## adsorption layer of CH3C on the (10-11) facet of epsilon-phase TaN with nitrogen termination, surface cell area 1.12 nm²
optB88-vdW//rev-vdW-DF2 results
remark: not checked against measurements; the surface itself rearranges; at best metastable in rev-vdW-DF2; a forced packing, past saturation
E_f per adsorbate at 12.5 nm⁻² (average, referenced to CH4(g) and H2(g)): 2.85 eV

## PtSi(011) (axes b < a < c), Si-terminated, with an atomic C adlayer, surface cell area 1.58 nm²
r²SCAN+rVV10//rev-vdW-DF2 results
remark: not checked against measurements; the surface itself rearranges; lies above a mixture of thinner and denser layers in rev-vdW-DF2
E_f per adsorbate at 5.7 nm⁻² (average, referenced to CH4(g) and H2(g)): 3.31 eV
E_f per adsorbate at 6.3 nm⁻² (average, referenced to CH4(g) and H2(g)): 3.39 eV
E_f per adsorbate at 7.6 nm⁻² (average, referenced to CH4(g) and H2(g)): 3.46 eV

## SiH3-covered Si-terminated Mo3Si(110), surface cell area 1.35 nm²
RPBE//rev-vdW-DF2 results
remark: not checked against measurements; at best metastable in rev-vdW-DF2
E_f per adsorbate at 8.9 nm⁻² (average, referenced to SiH4(g) and H2(g)): 0.39 eV

## an adlayer of CH3CH(CH3)O on Al-terminated Al3Ti(110), 1.4 nm² cell
optB88-vdW//rev-vdW-DF2 results
remark: not checked against measurements; the surface itself rearranges
integral formation energy per adsorbate at 5.7 nm⁻² coverage, vs. CH4(g), H2O(g) and H2(g): 0.83 eV

## Al adlayer on the Ir(211) surface, surface cell area 1.09 nm²
optB88-vdW//rev-vdW-DF2 results
remark: not checked against measurements
mean energy of formation per adsorbate from Al(s) at 16.4 per nm²: -1.11 eV

## O adatoms on the Al-terminated (110) surface of γ-TiAl, surface cell area 1.37 nm²
rev-vdW-DF2 results
remark: not checked against measurements
mean formation energy per adsorbate at 0.7 per nm², against O2(g): -4.49 eV

## CN adsorbed on Si/Ti-terminated Ti5Si3(0001), surface cell area 1.44 nm²
RPBE//rev-vdW-DF2 results
remark: not checked against measurements; the program warned about an electronic state
integral formation energy per adsorbate at 0.7 nm⁻² coverage, vs. CH4(g), NH3(g) and H2(g): 1.11 eV

## CH/Rh(111), surface cell area 1.01 nm²
rev-vdW-DF2 results
E_f per adsorbate at 13.9 nm⁻² (average, referenced to CH4(g) and H2(g)): 1.17 eV
E_f per adsorbate at 15.9 nm⁻² (average, referenced to CH4(g) and H2(g)): 1.33 eV

## CH3C/W(110), surface cell area 1.14 nm²
rev-vdW-DF2 results
E_f per adsorbate at 0.9 nm⁻² (average, referenced to CH4(g) and H2(g)): 0.43 eV
E_f per adsorbate at 3.5 nm⁻² (average, referenced to CH4(g) and H2(g)): 0.37 eV
E_f per adsorbate at 5.3 nm⁻² (average, referenced to CH4(g) and H2(g)): 0.60 eV
E_f per adsorbate at 7.0 nm⁻² (average, referenced to CH4(g) and H2(g)): 0.68 eV
E_f per adsorbate at 8.8 nm⁻² (average, referenced to CH4(g) and H2(g)): 0.90 eV
E_f per adsorbate at 9.7 nm⁻² (average, referenced to CH4(g) and H2(g)): 1.07 eV

## N(CH3)2-covered Al-terminated Al3Ta(110), surface cell area 1.4 nm²
rev-vdW-DF2 results
remark: not checked against measurements
integral formation energy per adsorbate at 5.7 nm⁻² coverage, vs. CH4(g), NH3(g) and H2(g): 1.31 eV

## adlayer of MoCp on Mo/Si-terminated tetragonal MoSi2(110), surface cell area 1.25 nm²
RPBE//rev-vdW-DF2 results
remark: not checked against measurements; the surface itself rearranges
E_f per adsorbate at 3.2 nm⁻² (average, referenced to Mo(s), CH4(g) and H2(g)): 6.33 eV

## an adlayer of CH2CHCH2 on Al/Ir-terminated IrAl(110), 1.02 nm² cell
optB88-vdW//rev-vdW-DF2 results
remark: not checked against measurements
E_f per adsorbate at 1.0 nm⁻² (average, referenced to CH4(g) and H2(g)): 2.01 eV
E_f per adsorbate at 2.0 nm⁻² (average, referenced to CH4(g) and H2(g)): 1.97 eV
E_f per adsorbate at 2.9 nm⁻² (average, referenced to CH4(g) and H2(g)): 2.05 eV
E_f per adsorbate at 3.9 nm⁻² (average, referenced to CH4(g) and H2(g)): 2.08 eV
E_f per adsorbate at 4.9 nm⁻² (average, referenced to CH4(g) and H2(g)): 2.45 eV
E_f per adsorbate at 7.8 nm⁻² (average, referenced to CH4(g) and H2(g)): 3.31 eV

## an adlayer of C2H5 on Ru(0001), 1.02 nm² cell
rev-vdW-DF2 results
E_f per adsorbate at 1.0 nm⁻² (average, referenced to CH4(g) and H2(g)): 0.74 eV
E_f per adsorbate at 2.9 nm⁻² (average, referenced to CH4(g) and H2(g)): 0.78 eV
E_f per adsorbate at 3.9 nm⁻² (average, referenced to CH4(g) and H2(g)): 0.81 eV
E_f per adsorbate at 4.9 nm⁻² (average, referenced to CH4(g) and H2(g)): 0.89 eV
E_f per adsorbate at 5.9 nm⁻² (average, referenced to CH4(g) and H2(g)): 0.93 eV
E_f per adsorbate at 6.9 nm⁻² (average, referenced to CH4(g) and H2(g)): 1.04 eV

## an adlayer of SiCl on Ni-terminated δ-Ni2Si(100) (axes b < a < c), 1.05 nm² cell
r²SCAN+rVV10//rev-vdW-DF2 results
remark: not checked against measurements; the surface itself rearranges; at best metastable in rev-vdW-DF2
integral formation energy per adsorbate at 12.4 nm⁻² coverage, vs. SiH4(g), HCl(g) and H2(g): -1.07 eV

## SiH/Mo(321), surface cell area 1.11 nm²
optB88-vdW//rev-vdW-DF2 results
remark: at best metastable in rev-vdW-DF2
E_f per adsorbate at 16.2 nm⁻² (average, referenced to SiH4(g) and H2(g)): -0.72 eV

## chlorine adatom layer on the CoSi(100) surface exposing both cobalt and silicon, surface cell area 1.17 nm²
RPBE//rev-vdW-DF2 results
remark: not checked against measurements
mean formation energy per adsorbate at 0.9 per nm², against Cl2(g): -1.71 eV
mean formation energy per adsorbate at 3.4 per nm², against Cl2(g): -1.69 eV
mean formation energy per adsorbate at 5.1 per nm², against Cl2(g): -1.66 eV
mean formation energy per adsorbate at 6.0 per nm², against Cl2(g): -1.53 eV
mean formation energy per adsorbate at 6.8 per nm², against Cl2(g): -1.43 eV